Calculations on Ag_Ga in InGaZnO4 [P2/m] (Ga and Zn ordered in rows, charge +1, spin 1/2, about Cs symmetry, nucleus: O with 2 Ga at 1.89 to 1.91 Å and 1 Zn at 2.02 Å, 2.62 Å from the atom with the most spin, mean of 2 alike) with r2SCAN on HSE06 geometries (remark: in a test radical the isotropic part was over 25% off the all-electron value) yield an a_iso(¹⁷O) of -3.90 MHz and a ¹⁷O anisotropic HFCC A_aniso (A∥ = A_iso + 2A_aniso) of -6.60 MHz.
With transition-state theory on rev-vdW-DF2//r2SCAN+rVV10, we obtain for the reaction O-H* + Si3H8 → O-SiH(SiH3)2* + H2 on amorphous SiO2 with a methylated surface, used as a model of SiOCH, having 2.8 Si-CH3 and 1.4 OH per square nanometer (at a gas pressure of 10 Pa, in a 1.45 nm² simulation cell) (remark: not checked against measurements; one patch of a glass that a learned potential made; the slab may have a lower form) a base-10 logarithm of the product desorption rate constant in s⁻¹ at 250 °C of 12.8.